Simulation summary

Compound & Space group & Case & Functional & Remark & Result \\
\hline
3-hexyne adsorbed on amorphous Si2N2O with 1.7 NH2, 3.4 OH and 3.4 NH per nm² & - & adsorbed without dissociation, 0.85/nm² & ωB97M-V//r2SCAN+rVV10 & not checked against measurements; one small patch, and a learned potential made the glass; the surface is metastable, as it has a lower form & adsorption energy (negative if bound) -0.77 eV \\
surface reaction Ta(HBr)(NH)* → Ta(NH)* + HBr* on the N termination of ε-phase TaN(10-11) & - & - & rev-vdW-DF2 & this method puts whole depositions too far uphill & reaction energy (each species adsorbed separately) -0.22 eV \\
gallium nitride (GaN) & - & Mg$_{\mathrm{Ga}}$–Sc$_{\mathrm{Ga}}$ complex, q = -1, point group Cs & PBEsol at r2SCAN's lattice & - & mean distance from Mg to 4 N neighbours (for the defect's Mg) 2.040 Å \\
hydrogen interstitial (H_i) in a-In-Ga-Zn-O with In:Ga:Zn = 1:3:6 & - & 154-atom cell, configuration 3 & HSE06 + transition-state theory with r2SCAN prefactors & a learned potential made the glass; the activation energy is too high, to judge by measurements & log10 of the defect's diffusivity in cm²/s (charge +1, at 100 °C) -17.3; log10 of the defect's diffusivity in cm²/s (charge +1, at 200 °C) -14.1; log10 of the defect's diffusivity in cm²/s (charge +1, at 300 °C) -12.0; log10 of the defect's diffusivity in cm²/s (charge +1, at 400 °C) -10.5 \\
β-Ga$_{2}$O$_{3}$ & - & Li$_{\mathrm{Ga}}$ defect, at the Ga site with 4 O neighbors (average distance 1.84 Å), spin moment 3 μB in the +1 charge state and 2 μB in the 0 charge state, with the 0 charge state in a metastable structure & DD-r2SCAN & the spin is unsure & transition level above valence band (+1/0) 1.93 eV; transition level below conduction band (+1/0) 3.61 eV \\
gaseous FeI(CO)3 & - & name: tricarbonyliodoiron & B2GP-PLYP-D3(BJ)//ωB97X-D3(BJ) & a ground state's spin is unsure & electronic energy of the quartet relative to the doublet 0.54 eV \\
F-covered monoclinic ZrO$_{2}$(-111), 18.0 F atoms/nm² & - & reaction Zr* + 4 F* + Hhfac(g) → Zr vacancy + ZrF3(hfac)(g) + HF(g) at a top Zr atom (originally bonded to already come out onto the surface, 6.4 Å from its site, and has 6 F), for a reconstructed variant of the surface, lateral cell area 1.33 nm² & r2SCAN+rVV10 & this method missed its lab check on which materials etch; the surface has many rebuilt forms, and lower ones may exist; the surface is metastable, as it has a lower form & overall reaction energy per atom removed 2.44 eV \\
CH$_{4}$* → CH$_{3}$* + H* step on an Ru(0001) surface pre-dosed with 6.9 CH$_{3}$ per nm² & - & simulation cell of 1.02 nm² in the surface plane & rev-vdW-DF2 & not checked against measurements & reaction energy (each species adsorbed separately) 0.22 eV \\
amorphous SiC:H with a hydrogen content of 42 at.% (simulation cell Si$_{40}$C$_{44}$H$_{60}$) & - & reaction Si-Si + NH3 → Si-NH2 + H-Si of one molecule with one Si-Si bond, for one 2.33 Å bond taken as typical, with Si (coordinated to 3 C and 1 Si, at 99°, 103° and 114° to the bond) displaced from the attacked Si (coordinated to 1 H, 1 C and 2 Si) & PBE0-D3(BJ) on r2SCAN+rVV10 geometries & barely checked against measurements; the glass is a bond-switching model; probably about 0.2 eV too low, to judge by coupled cluster on molecules & transition-state energy (relative to the free gas and the empty glass) 2.73 eV \\
gaseous MnBr3⁺ & - & rearranged, cation of: manganese tribromide & ωB97M-V//ωB97X-D3(BJ) & - & ground-state spin multiplicity 6 \\
hexagonal La$_{2}$O$_{3}$ & P-3m1 & Ti$_{\mathrm{La}}$ defect & DFT-HSE06 & less sure for a partly filled d or f shell; r2SCAN misplaces the host's 4f levels; a charge may not be stable; the host's gap may be too narrow; this method missed its lab check & transition level above valence band (0/-1) 4.77 eV; transition level below conduction band (0/-1) 0.51 eV; transition level above valence band (-1/-2) 4.85 eV; transition level below conduction band (-1/-2) 0.43 eV; transition level above valence band (-2/-4) 5.17 eV; transition level below conduction band (-2/-4) 0.11 eV \\
reaction Co(acac)3* + H* → Co(acac)2* + Hacac* on Co/Si-terminated CoSi(100) & - & Hacac: acetylacetone (enol), acac: acetylacetonate & rev-vdW-DF2 & this method missed its lab check; the saddle is only one stage's, and another may be higher; DFT didn't follow the whole path & activation barrier from the separately adsorbed reactants 0.96 eV \\
Si-O bond breaking by HF(aq) in a cluster model of HSQ (SiH(OSiH$_{3}$)$_{2}$-OSiH$_{3}$) & - & 3 additional explicit water molecules, 1 M etchant, associative mechanism & r2SCAN-D4/SMD//B3LYP-D4 & this method missed its lab check & Gibbs energy barrier at 25 °C (largest rise from the reactants or any minimum reached first) 53.8 kJ/mol; log10 of the Eyring rate per bond in s⁻¹ (25 °C, 1 mol/L of etchant) 3.4 \\
neutral Li atom interacting with a neutral Tl atom in vacuum & - & pair energy minus the sum of the isolated-atom energies, lowest state found & scalar-relativistic r2SCAN & not checked against measurements; lacks spin-orbit coupling, which matters here & interaction energy (2.2 Å apart) -0.239 eV; interaction energy (2.4 Å apart) -0.598 eV \\
gas-phase reaction CH3N(CH3)CHO → HN(CH3)2 + CO & - & - & r2SCAN+rVV10//PBE0-D3(BJ) & the same calculation in ωB97M-V missed its lab check on main-group barriers & activation enthalpy at 298 K (one step) 324.0 kJ/mol \\
C15 Mo$_{2}$Zr & - & grain-boundary-free, perfectly rough surfaces (p = 0), orientationally averaged & RPBE + a Boltzmann size-effect model & not checked against measurements; its bulk resistivity comes from a calculation that missed its lab check & square-wire resistivity at 295 K (5 nm wide) 37.2 μΩ cm; square-wire resistivity at 295 K (10 nm wide) 25.2 μΩ cm; square-wire resistivity at 295 K (20 nm wide) 19.1 μΩ cm; square-wire resistivity at 295 K (50 nm wide) 15.6 μΩ cm \\
a-Si$_{3}$N$_{4}$ slab terminated by NH$_{2}$ (4.3 nm⁻²) and NH (4.3 nm⁻²) & - & Mo(CO)6 adsorbed on a full inhibitor layer of butylamine (bound by BuNH2 → C4H11N*; 1.7 per nm²), less one molecule per cell,, lateral cell area: 1.16 nm² & transition-state theory on HSE06-D3(BJ)//r2SCAN+rVV10 & not checked against measurements; one patch of a glass that a learned potential made; the slab has a lower form; with estimated vibrations & Arrhenius activation energy of molecular desorption (250 °C) 0.59 eV; log10 of the rate constant of molecular desorption in s⁻¹ (150 °C) 9.4; log10 of the rate constant of molecular desorption in s⁻¹ (250 °C) 10.7; log10 of the rate constant of molecular desorption in s⁻¹ (350 °C) 11.6 \\
amorphous ternary oxide containing indium and gallium in a mole ratio of 1 to 5 & - & Ga atom (neighbours O at 1.86, 1.87, 1.87 and 1.88 Å; nearest metal Ga at 3.04 Å; 2.17 Å from the defect) at an O vacancy holding one H (charge 0; as H on metal; the missing O was bonded to 3 Ga; nearest metals Ga at 1.7 Å, Ga at 1.9 Å, Ga at 2.2 Å, In at 3.1 Å and Ga at 3.4 Å) & DFT-r2SCAN & not checked against measurements; a learned potential made the glass; this method's Ga and In couplings were 30 to 70% too small in two measured radicals; the isotropic part lacks core polarization; this form is never the stable one in HSE06 & isotropic ⁶⁹Ga hyperfine coupling 43.0 MHz; principal ⁶⁹Ga hyperfine value (smallest in size) 42.5 MHz; principal ⁶⁹Ga hyperfine value (middle in size) 43.1 MHz; principal ⁶⁹Ga hyperfine value (largest in size) 43.4 MHz \\
gas-phase dissociation SiCpH2⁺ → SiH2 + Cp⁺ & - & - & ωB97M-V//ωB97X-D3(BJ) & not checked against measurements & dissociation energy at 0 K 4.22 eV \\
a-InGaZnO (In:Ga:Zn = 2:2:1) & - & O atom (bonded to 1 In, 1 Ga and 1 Zn at 1.83 to 2.10 Å), pristine structure from quench run 2 & r2SCAN with semicore states & such values missed their lab check; a learned potential made the glass & quadrupole coupling C_Q of ¹⁷O 3.67 MHz \\
an As dangling bond (backed by one As, one Ga and one In) with added F near the interface of Al2O3 on As-terminated In0.5Ga0.5As(001) & - & 1.3 Å into the In0.5Ga0.5As from interface 2, the lower As-terminated (001) face of In0.5Ga0.5As against Al2O3 & DFT-HSE06 & one site in one model; shallow levels aren't counted; a lower structure may be missing; the passivant doesn't stay bonded at the defect; the defect moves or rebonds away from this site & stable charge with the Fermi level at the VBM of In0.5Ga0.5As -1 e; stable charge with the Fermi level at the CBM of In0.5Ga0.5As -2 e \\
the aqueous cleavage of the Al-O bond of [Al(OH)3-OSi(OH)3]⁻ (a cluster model of a silicate of Al) by H3PO4 & - & 3 further explicit waters, etchant at 1 mol/L, an alternative to the lowest path found, a path on which the metal first binds the new group & r2SCAN-D4/SMD//B3LYP-D4 & this method missed its lab check; the metal has fewer neighbors than in many solids, so may react far more easily than its film; the metal may hold too few waters; ωB97M-V's barriers on metals are below measured ones; forms with a further bridge, which can be much lower, were left out & Gibbs energy barrier at 25 °C (largest rise from the reactants or any minimum reached first) 44.0 kJ/mol \\
amorphous SiO2 with 4.1 OH per nm² & - & reaction O-H* + HfCp2Cl2 → O-Hf(C5H5)2Cl* + HCl (HfCp2Cl2 = dichlorobis(cyclopentadienyl)hafnium) at a full inhibitor layer of acetic acid (bound by AcOH + OH* → C2H3O2* + H2O; 3.4 per nm²), less one molecule per cell,, 1.45 nm² cell, gas at 10 Pa & transition-state theory on ωB97M-V//r2SCAN+rVV10 & not checked against measurements; an unconfirmed saddle; one patch of a glass that a learned potential made; the slab has a lower form; with estimated vibrations & Arrhenius activation energy of the reaction from the adsorbed state (250 °C) 0.99 eV; log10 of the rate constant of the reaction from the adsorbed state in s⁻¹ (250 °C) 1.8; log10 of the reverse rate constant in s⁻¹ (250 °C) 11.8; log10 of the reaction probability per collision (250 °C) -6.6 \\
an O vacancy in a stack of orthorhombic Hf0.5Zr0.5O2 between TiN(111) electrodes with 5.6 more O per nm² & - & 1.5 Å from the electrode's outer plane at interface 1, at a site bonded to 2 Hf + 3 Ti, 6.3×10¹³ per cm² & LAK & one site in one model; the defect moves or rebonds away from this site; not checked against measurements & formation energy at the electrode's Fermi level (against O2 molecules) 5.00 eV; scavenging energy to move this site's O into the electrode (negative if favourable) (between the electrode's inner atoms) 6.47 eV; scavenging energy to move this site's O into the electrode (negative if favourable) (in a vacancy of N that the electrode already has) 0.16 eV; energy to move this site's O to the nearer interface (negative if favourable) 0.47 eV \\
dissociative attachment process e + TiO(OH)$_{2}$ → O⁻ + Ti(OH)$_{2}$ in the gas phase & - & - & CCSD(T)//ωB97X-D3(BJ) & not checked against measurements; some of this molecule's thresholds have a large triples correction & thermochemical threshold energy at 0 K 5.67 eV \\
C3≡Si• dangling bond near the SiO$_{2}$/4H-SiC polar-face interfaces, model 3 & - & 0.6 Å into the 4H-SiC from interface 1, the Si face, (0001), of 4H-SiC against SiO2, total charge 0, reaction: Si-H → bare Si + H in a nearby bond & r2SCAN + transition-state theory with a kT/h prefactor & one path at one site in one model; the bonds that change differ from those named; the same calculation in HSE06 missed its lab check & log10 of the zero-point-corrected forward rate per second (at 125 °C) -41.1; log10 of the zero-point-corrected forward rate per second (at 400 °C) -18.8; log10 of the zero-point-corrected reverse rate per second (at 125 °C) 10.2; log10 of the zero-point-corrected reverse rate per second (at 400 °C) 11.5 \\
polar orthorhombic (Pca21) ZrO2 with Y on 12.5% of the cation sites and Nb on 12.5% of the cation sites & - & stress-free, one quasi-random Zr24Y4Nb4O64 cell & r2SCAN+rVV10 & - & mean Born effective charge of Y 4.03 e; mean Born effective charge of Zr 5.40 e; mean Born effective charge of Nb 6.28 e; mean Born effective charge of O -2.67 e \\
a-InGaZnO (In:Ga:Zn = 2:1:1) & - & Ga atom (bonded to 4 O; 3.49 Å from the defect) at an O vacancy holding two H (charge +2; as one H on metal and a hydroxyl; the missing O was bonded to 2 Ga and 1 Zn; nearest metals Ga at 1.8 Å, Ga at 1.9 Å, Zn at 2.1 Å, Ga at 2.5 Å and Ga at 3.7 Å) & HSE06 on r2SCAN geometries & such values missed their lab check; a learned potential made the glass & quadrupole coupling C_Q of ⁷¹Ga -16.0 MHz \\
Bi substituting for W in amorphous W$_{2}$N & - & unweighted average over sites & DFT-r2SCAN & a learned potential made the glass & Bader charge of Bi -0.15 e; Bader volume of Bi 19.9 Å³; magnetic moment of Bi 0.0 μB; distance from Bi to its nearest atom 2.62 Å \\
alpha-SnO & P4/nmm & interstitial Cl & DD-RSH-CAM & a lower state may be missing; this method missed its lab check & highest stable charge 1 e; lowest stable charge 0.00 e \\
SrF2(111) & - & reaction Sr* + 2 F* + CH3OH(g) → Sr vacancy + SrF(OCH3)(g) + HF(g) at a top Sr atom (originally bonded to 7 F), 1.29 nm² cell & ωB97M-V//r2SCAN+rVV10 & r2SCAN+rVV10 missed its lab check on which materials etch & overall reaction energy per atom removed 7.58 eV \\
Si$_{32}$C$_{16}$O$_{48}$H$_{32}$ supercell representing OSG (SiCOH) with one CH$_{2}$ bridge per three oxygen bridges & - & one H2O molecule & transition-state theory on r2SCAN on r2SCAN+rVV10 geometries & not checked against measurements; the glass is a bond-switching model; may hold only below about 10^4 Pa; uncertain by an order of magnitude or more; a real film may be far more permeable & log10 of the permeability in mol/(m s Pa) (dilute gas, 25 °C, median over 5 cells) -19.3 \\